compound & case & theory & remark & work function of the bare surface [eV] \\
\hline
clean gold (111) surface & ordered monolayer of the thiol C11H24OS (R-SH → RS* + ½ H2, R = 11-hydroxyundecyl), grafting density 3.92 molecules/nm², 2 per simulation cell & optB88-vdW on rev-vdW-DF2 geometries & not checked against measurements; noisy by about 0.05 eV; without the herringbone reconstruction & 5.51 \\
clean aluminum (111) surface & ordered monolayer of the thiol C12H23F3S (R-SH → RS* + ½ H2, R = 12,12,12-trifluorododecyl), grafting density 4.15 molecules/nm², 2 per simulation cell & optB88-vdW on rev-vdW-DF2 geometries & not checked against measurements; noisy by about 0.05 eV & 4.21 \\
clean tantalum (110) surface & ordered monolayer of the carboxylic acid C8H8O2 (R-COOH → RCOO* + ½ H2, R = benzyl), grafting density 4.35 molecules/nm², 2 per simulation cell & rev-vdW-DF2 & not checked against measurements & 4.98 \\
clean iridium (111) surface & ordered monolayer of the thiol C6HF5S (R-SH → RS* + ½ H2, R = pentafluorophenyl), grafting density 2.62 molecules/nm², 1 per simulation cell & optB88-vdW on rev-vdW-DF2 geometries & not checked against measurements; noisy by about 0.05 eV & 5.78 \\
bare θ-TaN(0001), ending in Ta & ordered monolayer of the phosphonic acid C18H39O3P (R-PO(OH)2 → RPO3H* + ½ H2, R = octadecyl), 3.84 molecules per nm², 2 per cell & r²SCAN+rVV10 on rev-vdW-DF2 geometries & not checked against measurements & 5.24 \\
clean platinum (111) surface & ordered monolayer of the carboxylic acid C13H10O2 (R-COOH → RCOO* + ½ H2, R = biphenyl-4-yl), grafting density 5 molecules/nm², 2 per simulation cell & optB88-vdW on rev-vdW-DF2 geometries & not checked against measurements; noisy by about 0.05 eV & 6.00 \\
clean titanium (0001) surface & ordered monolayer of the phosphonic acid C18H39O3P (R-PO(OH)2 → RPO3H* + ½ H2, R = octadecyl), grafting density 3.37 molecules/nm², 1 per simulation cell & rev-vdW-DF2 & not checked against measurements; r2SCAN+rVV10's magnetism here may be an artefact & 4.54 \\
bare RuO2(110) & ordered monolayer of the amine C6H7N (R-NH2 → RNH2*, R = phenyl), 5.1 molecules per nm², 2 per cell & optB88-vdW on rev-vdW-DF2 geometries & not checked against measurements; r2SCAN+rVV10's magnetism here may be an artefact; noisy by about 0.05 eV & 5.75 \\
bare (110)-oriented RuAl surface & ordered monolayer of the thiol C6H5F9S (R-SH → RS* + ½ H2, R = 1H,1H,2H,2H-perfluorohexyl), grafting density 2.28 molecules/nm², 2 per simulation cell & optB88-vdW on rev-vdW-DF2 geometries & not checked against measurements; r2SCAN+rVV10's magnetism here may be an artefact; noisy by about 0.05 eV & 4.93 \\